Simulation summary

zinc blende SiC, Sn on the C site, neutral charge state by HSE06 (partly with r²SCAN force constants) + T-matrix (remark: not checked against measurements) → lowest resonant phonon-scattering frequency (sharp or broad, from the scattering phase shifts) 4.0 THz
B3 AlP, interstitial B atom, q = +1 by HSE06 (partly with r²SCAN force constants) + T-matrix (remark: not checked against measurements; the defect's scattering is probably a little low; a charged defect's resonance can depend on the cell's size; from a small supercell, whose images affect the defect strongly) → lowest resonant phonon-scattering frequency (sharp or broad, from the scattering phase shifts) 2.7 THz